Simulation summary

1. SnMnAg<sub>2</sub>Br<sub>6</sub> (R-3): PET-OMat-S (machine-learned potential) elastic constant C<sub>44</sub> 8.01 GPa, ω<sub>max</sub>(Γ) of the simulation cell 146.5 cm⁻¹, isotropic Poisson ratio (VRH) 0.362, aggregate compressional wave velocity V<sub>P</sub> 2.776 km/s, isotropic aggregate V<sub>S</sub> 1.290 km/s, Debye characteristic temperature from elastic data 140.2 K
2. Pb<sub>2</sub>Ti<sub>6</sub>O (P-3m1): MACE-MPA-0 (machine-learned potential) elastic constant C<sub>44</sub> 45.81 GPa, isotropic Poisson ratio (VRH) 0.335, aggregate compressional wave velocity V<sub>P</sub> 4.804 km/s, isotropic aggregate V<sub>S</sub> 2.395 km/s, Debye characteristic temperature from elastic data 313.0 K